PET-OMat-S (machine-learned potential) gives CuCPS [Pm, monoclinic] a configurational energy relative to the ordered R3m structure containing 40% unlike pairs of -41.27 meV atom⁻¹.

DFT-PBEsol predicts that ordered ScTe₀.₅Se₀.₅ [P1, triclinic] has a configurational energy relative to the ordered R3m structure containing 40% unlike pairs of 66.99 meV atom⁻¹.

r²SCAN+rVV10 predicts that ordered GeSe₀.₅Te₀.₅ [Cm, monoclinic] has a configurational energy relative to the ordered R3m structure containing 40% unlike pairs of 5.697 meV atom⁻¹.

DFT-PBEsol gives MgHg2ZnTe4 [R3m] (R3m order with 10% unlike pairs) a configurational energy relative to the ordered R3m structure containing 40% unlike pairs of -2.612 meV atom⁻¹.

GAM gives MgCd2ZnTe4 [R3m] (R3m order with 10% unlike pairs) (remark: doubtful: it includes the strain energy of another functional's geometry) a configurational energy relative to the ordered R3m structure containing 40% unlike pairs of 0.385 meV atom⁻¹.

HISS+SOC gives InBiSe₂ [Pm, monoclinic] (remark: doubtful: it includes the strain energy of another functional's geometry) a configurational energy relative to the ordered R3m structure containing 40% unlike pairs of 7.040 meV atom⁻¹.